DFT results

## elementary step star-C4(ads) → CCC(ads) + C(ads) on Ru(10-15), star-C4: three bare carbon atoms around a fourth
harmonic transition-state theory on r²SCAN+rVV10//rev-vdW-DF2 results
remark: the same calculation in rev-vdW-DF2 missed its lab check on barriers
log10 of the forward rate constant in s⁻¹ (200 °C): 9.5
log10 of the forward rate constant in s⁻¹ (300 °C): 10.1
log10 of the forward rate constant in s⁻¹ (400 °C): 10.6
log10 of the backward rate constant in s⁻¹ (300 °C, per site at unit coverages): -1.1

## reaction Mo((CH3)3CN)2(CH3NCH2)(N(CH3)2)* → Mo((CH3)3CN)2(N(CH3)2)* + CH3NCH2* on Mo(321)
harmonic transition-state theory on r²SCAN+rVV10//rev-vdW-DF2 results
remark: the same calculation in rev-vdW-DF2 missed its lab check on barriers
log10 of the forward rate constant in s⁻¹ (200 °C): 7.1
log10 of the forward rate constant in s⁻¹ (300 °C): 8.1
log10 of the forward rate constant in s⁻¹ (400 °C): 8.8
log10 of the backward rate constant in s⁻¹ (300 °C, per site at unit coverages): -6.2

## dissociation step *CHCCHCO → *CHCCH + *CO on the (111) facet of Rh
harmonic transition-state theory on r²SCAN+rVV10//rev-vdW-DF2 results
remark: the same calculation in rev-vdW-DF2 missed its lab check on barriers; the slab's lower magnetic state isn't used
log10 of the forward rate constant in s⁻¹ (200 °C): 6.3
log10 of the forward rate constant in s⁻¹ (300 °C): 7.7
log10 of the forward rate constant in s⁻¹ (400 °C): 8.6
log10 of the backward rate constant in s⁻¹ (300 °C, per site at unit coverages): -0.4
log10 of the reaction probability per collision from the gas (300 °C): 0.0